formula & system & theory & remark & result \\
\hline
P-4m2 InAlP2 doped with 1.4×10²¹ cm⁻³ Cd (12.5% of the In sites) & ordered alloy, periodically repeated neutral dopants, lattice constants fixed at the undoped r2SCAN values, no SOC & r2SCAN & not checked against measurements & doping-induced shift of the lowest sublevel of the split valence band edge -0.476 eV; VBM spectral weight (lowest split component) 7 %; shift caused by doping in the second lowest of the levels split from the top of the valence band 0.152 eV; spectral weight of the second-lowest sublevel of the split valence band edge 92 % \\
cubic SrTiO3 (Pm-3m) with Ta on 12.5% of the Ti sites (2.1×10²¹ cm⁻³) & periodic array of neutral dopants, at the undoped r2SCAN lattice, no spin-orbit coupling & TASK on r2SCAN geometries & not checked against measurements; forms that distort the whole host were lower & shift of the lowest majority-spin VBM-derived level upon doping -0.330 eV; spectral weight (SW) of the lowest-energy majority-spin level arising from VBM splitting 31 %; majority-spin VB edge shift (doped − undoped), second-lowest split level -0.110 eV; spectral weight of the next-to-lowest majority-spin level formed by the splitting of the top of the valence band 68 % \\
diamond (Fd-3m structure) in which tellurium substitutes for 1.56% of the carbon atoms (2.8×10²¹ impurities per cubic centimeter) & periodic dopant array, charge state q = 0, cell fixed to the undoped r2SCAN lattice, local symmetry 3m, no SOC & TASK on r2SCAN geometries & not checked against measurements; another form is close in energy, and other methods may prefer it & doping-induced shift of the lowest sublevel of the split valence band edge 0.073 eV; VBM spectral weight (lowest split component) 60 %; shift caused by doping in the second lowest of the levels split from the top of the valence band 0.126 eV; spectral weight of the second-lowest sublevel of the split valence band edge 30 % \\
AlN (P63mc) with Bi on 2.78% of the N sites (1.3×10²¹ cm⁻³) & periodic array of neutral dopants, at the undoped r2SCAN lattice, no spin-orbit coupling & LAK on r2SCAN geometries & not checked against measurements & doping-induced shift of the lowest sublevel of the split valence band edge -0.157 eV; VBM spectral weight (lowest split component) 86 %; shift caused by doping in the second lowest of the levels split from the top of the valence band 1.690 eV; spectral weight of the second-lowest sublevel of the split valence band edge 8 % \\